First-principles data

Q: What does r2SCAN+rVV10 give for a Si atom (in a molecule with no bond to the surface; bonded to 3 O and C) of intact adsorbed Si(nPr)(OMe)3 on α-cristobalite SiO<sub>2</sub>(101) with 4.9 Q³ silanols/nm² (coverage 0.61 per nm²)?
A: The minimum Si–O bond length is 1.63 Å, the d<sub>max</sub>(Si–O) is 1.64 Å, the bonded Si–C distance is 1.85 Å and the z coordinate relative to the highest non-hydrogen atom of the slab without adsorbate is 2.1 Å.